With r2SCAN, we obtain for triclinic LiAgSc2Se3Te in P1, No. 1 (remark: doubtful) a mh* (harmonic average over directions) of 2.135 m0. Calculations on trigonal silver iridium sulfide AgIrS2 in P-3m1, No. 164 with PBEsol (remark: doubtful) yield a mh* (harmonic average over directions) of 0.332 m0. With LDA, we obtain for InAl2P2As in P3m1 a mh* (harmonic average over directions) of 0.209 m0. With PBEsol, we obtain for rhombohedral ordered Sr0.5Ca0.5S in R-3m, No. 166 a mh* (harmonic average over directions) of 0.486 m0, a polycrystalline shear modulus in the Voigt-Reuss-Hill approximation of 37.61 GPa, a Hill-averaged Young's modulus of 92.54 GPa, an elastic stiffness constant C11 of 103.9 GPa and an elastic stiffness constant C12 of 29.71 GPa.